Computed values

DFT-LDA run on Pca2₁ HfO2, (001) film at +1% biaxial strain (remark: not checked against measurements) finished: unit-cell dimension a = 5.234 Å, lattice parameter b = 5.027 Å, c = 4.964 Å